{"formula": "RhPt3", "sg": "P4/mmm, No. 123", "case": "(110) face, 3.9-Å-thick slab", "xc": "DFT-r2SCAN", "mean distance to the nearest neighbour [Å]": 2.643, "distance between the film's outermost nuclei [Å]": 1.926, "shortest distance between two atoms [Å]": 2.584}
{"formula": "Ga5As3Sb2", "sg": "Cm, No. 8", "case": "tellurium-on-antimony substitution (Te_Sb), substitution level 1/6", "xc": "DFT-PBEsol", "calculated gap between filled and empty levels [eV]": 0.000}
{"formula": "Hf5Se8", "sg": "C2/m, No. 12", "xc": "DFT-PBEsol", "formation energy [eV/atom]": -1.31}
{"formula": "scheelite LuVO4", "case": "bismuth-on-vanadium substitution (Bi_V), substitution level 1/4", "xc": "DFT-r2SCAN", "lattice constant a [Å]": 5.062, "lattice constant c [Å]": 10.99, "mean distance from the doped site to its 4 nearest neighbours [Å]": 1.989, "change in volume per atom [%]": 3.754}
{"formula": "fluorite-type PtSn2", "case": "nickel-on-platinum substitution (Ni_Pt), substitution level 1/8", "xc": "DFT-r2SCAN", "lattice constant a [Å]": 6.455, "mean distance from the doped site to its 8 nearest neighbours [Å]": 2.731, "change in volume per atom [%]": -1.321}
{"formula": "ScZrIn", "sg": "I4mm", "case": "(100) surface, 6.6 Å film", "xc": "DFT (LDA)", "remark": "doubtful: it includes the strain energy of another functional's geometry", "surface energy [J/m2]": 1.71}
{"formula": "Zr6Mn7", "sg": "R-3m, No. 166", "case": "(10-11) face, 8.4-Å-thick slab", "xc": "DFT-PBEsol", "remark": "doubtful: the cells may be in different spin or electronic states, so their differences needn't come from the stated change", "density of states within about 0.2 eV of the Fermi level [states/eV per atom]": 1.237}
{"formula": "Hg7ZnTe8", "sg": "Amm2, No. 38", "case": "neutral mercury vacancy (V_Hg) (site 4 of 4), calculated in a cell of 32 atoms", "xc": "DFT-PBEsol", "calculated gap between filled and empty levels [eV]": 0.000}
{"formula": "HfS2", "case": "atomically thin sheet", "xc": "sX-LDA", "electron affinity [eV]": 5.36}
{"formula": "CrSbS3", "sg": "Pnma", "case": "(001) surface, 18.8 Å film", "xc": "r2SCAN+rVV10", "surface energy [J/m2]": 0.32}
{"formula": "CdZnSi2P4", "sg": "I-4", "case": "Hg substituting for Zn, 1 in 5", "xc": "DFT-r2SCAN", "lattice constant a [Å]": 5.554, "lattice constant c [Å]": 10.52, "mean distance from the doped site to its 4 nearest neighbours [Å]": 2.542, "change in volume per atom [%]": 1.118}
{"formula": "TiNiAl2", "sg": "P3m1, No. 156", "case": "(11-20) face, 7.0-Å-thick slab", "xc": "PET-OMat-S (machine-learned potential)", "surface energy [J/m2]": 1.22}